Simulation summary

2H-tantalum ditelluride was studied in r²SCAN+rVV10 (remark: the magnetic order is undecided), where its magnitude of the spin polarization at the Fermi level equals 0.0 %.
Within r²SCAN, CoLaGe (#129) is found to have a magnitude of the spin polarization at the Fermi level of 0.0 %.
CoNiLi₂O₄ (#10) was studied in r²SCAN+U, where its magnitude of the spin polarization at the Fermi level equals 100 %.
C15 HfV2 (Fd-3m) was studied in r²SCAN, where its magnitude of the spin polarization at the Fermi level equals 0.0 %.